Computed values

We ran PBEsol on HSE06 geometries on the (V_Mg + N_O) complex in MgO (charge 0, spin 1/2, about Cs symmetry, nucleus: Mg with 5 O at 2.01 to 2.09 Å, 2.82 Å from the atom with the most spin) (remark: this charge is never the stable one; the isotropic part lacks core polarization) and found that its ²⁵Mg isotropic hyperfine coupling constant is -0.49 MHz and its b(²⁵Mg) = (A∥ − a)/2 is -0.28 MHz.